Within harmonic transition-state theory on optB88-vdW//rev-vdW-DF2, CHC* → C2* + H* on the Si-terminated NbSi2(10-12) surface (remark: the same calculation in rev-vdW-DF2 missed its lab check on barriers) is found to have a log10 of the rate constant of the forward reaction in s⁻¹ at 200 °C of -2.8, a log10 of the rate constant of the forward reaction in s⁻¹ at 300 °C of 0.0, a log10 of the rate constant of the forward reaction in s⁻¹ at 400 °C of 2.0 and a log10 kb (s⁻¹ per site, unit coverages) at 300 °C of 5.0.

The reaction Ru(tmm)(CO)3 → Ru(tmm)(CO)2* + CO* (Ru(tmm)(CO)3 = tricarbonyl(trimethylenemethane)ruthenium) at a full inhibitor layer of butylphosphonic acid (bound by BuPO3H2 → PC4H10O3* + ½ H2; 5.4 per nm²) on clean Cu(111) (A = 1.48 nm² per cell) was studied in r2SCAN+rVV10 (remark: a surface atom is drawn up, over an unknown barrier; an unconfirmed saddle; the inhibitors move aside, over an unknown barrier), where its length of the reacting Ru–C bond in the transition-state structure equals 2.75 Å, its length of the reacting Ru–Cu bond in the transition-state structure equals 2.50 Å and its length of the reacting C–Cu bond in the transition-state structure equals 1.83 Å.

Within r2SCAN+rVV10, a gain peak (mostly the N-H stretch of hydrogen-bonded NH bonded to two Si) in the infrared difference spectrum (after less before, reacting groups only, field normal to the surface, 20 cm-1 line width) of the step N-H* + SiMe3Cl → N-SiMe3* + HCl on β-Si3N4(0001) with NH2 and NH coverages of 6.0 and 6.0 nm⁻² (in-plane cell area of 1.5 nm²) (remark: such values missed their lab check in r2SCAN+rVV10; the product may have lower forms) is found to have a ν̃_harm of 3272 1/cm.

Within RPBE, isolated Ru_ad on Rh(111) (biaxial tension, ε = 1.5%) (remark: not checked against measurements; functionals disagree on its spin) is found to have a surface migration energy by the hopping mechanism, easiest direction of 0.223 eV.